Simulation summary

- bare Rh(111), surface Rh atom (bonded to 9 Rh, and to I and Ti of the adsorbate; 0.1 Å above the adsorbate-free surface's top heavy atom; one of 3 alike) beside reacted TiI4 (split into I3Ti (on Rh) and I (on Rh)), coverage 1.01 per nm²: r²SCAN+rVV10 (remark: other products may be lower) Rh-Rh bond length (min) 2.64 angstrom, max. Rh-Rh bond distance 2.75 angstrom, r(Rh_surf–I_ads) 2.70 angstrom, r(Rh_surf–Ti_ads) 3.03 angstrom